Calculated properties

We ran CHGNet 0.3.0 (machine-learned potential) on the (100) face of tetragonal ZrO₂ (zirconia) (space group P4₂/nmc) (film thickness 9.1 Å) and found that its surface energy is 1.04 J/m2. In experiments on ZrO2 (tetragonal, P42/nmc), the mean surface energy is 0.9 J/m² (powder, nanostructure, surface enthalpy, nanocrystalline, area from XRD crystallite size, oxide melt solution calorimetry).
When neutral V_{Sn} (next to 6 Se) in a sheet of Sn₃SSe₅ (27-atom simulation cell) is calculated with DFT-PBEsol, the height between the outermost atoms is 3.588 Å, the mean outward shift of the defect site's first shell of neighbours is 0.178 Å and the largest shift of a host atom is 1.115 Å.
When cubic boron arsenide(110) (film thickness 16.9 Å) is calculated with HSE06@PBE, the calculated band gap is 1.03 eV. As measured, BAs (cubic, F-43m) has a band gap of 2.1 eV (single crystal, (110) face, approximate, interior of cleaved surface, p-type, possible tip-induced band bending, scanning tunnelling spectroscopy).
We ran DFT-PBE on a sheet of HfS2 and found that its ionization energy is 6.40 eV.
We ran DFT-PBE on orthorhombic PdPtCd₄MgZn (space group Fmm2) and found that its formation energy is -0.23 eV/atom.
We ran DFT-PBE on rhombohedral TiTaC₂ (space group R-3m) and found that its density of states within about 0.4 eV of the Fermi level is 0.290 states/eV per atom.
When neutral Ge_{Sn} in tetragonal ordered Si₀.₅Ge₀.₂₅Sn₀.₂₅ (space group P-4m2) (32-atom cell, chemical potentials of the pure elements) is calculated with r2SCAN+rVV10 (remark: doubtful: it includes the strain energy of another functional's geometry), the formation energy is -0.14 eV.
When rhombohedral ZrVH₄ (space group R-3m) is calculated with LAK, the density of states within about 0.4 eV of the Fermi level is 0.313 states/eV per atom and the spin polarisation near the Fermi level is 21.60 %.
When a 2D form of monoclinic Hf₂ZrSe₆ (space group C2/m) (2 layers thick) is calculated with PBE+D3(BJ), the ionization energy is 5.45 eV.
When neutral Se_{As} (6-fold site) in a sheet of As₂Se₃ (arsenic triselenide) (30-atom simulation cell) is calculated with DFT-PBE, the work function is 4.17 eV.
We ran DFT-r2SCAN on the (110) surface of Hf5CN4 (space group I4/m) (5.1 Å film) and found that its density of states within about 0.2 eV of the Fermi level is 0.280 states/eV per atom.
When a 2D form of monoclinic ordered In₀.₇₅Ga₀.₂₅Se (space group Pm) (2 layers thick) is calculated with PBE+D3(BJ) (remark: doubtful), the ionization energy is 5.68 eV.
When orthorhombic SnGe₂N₄ (space group Imma) is calculated with DFT (LDA), the formation energy is -0.22 eV/atom.
We ran MACE-MPA-0 (machine-learned potential) on trigonal PdPtSbBi (space group P3m1) and found that its elastic constant C44 is 25.08 GPa, its Poisson's ratio (Hill average) is 0.381, its longitudinal speed of sound in a polycrystal is 3.429 km/s, its transverse speed of sound in a polycrystal is 1.504 km/s and its elastic Debye temperature is 179.4 K.
When orthorhombic ordered Hf₀.₂₅Zr₀.₇₅O₂(010) (space group Immm) (film thickness 10.4 Å) is calculated with DFT-PBE, the ionization energy is 6.91 eV.
When monoclinic SeS₅ (space group C2) is calculated with PBE+D3(BJ) (remark: doubtful: the cell and its end members may not have kept one structure), the energy of mixing from Se and S in the P3221 structure is 16.46 meV/atom.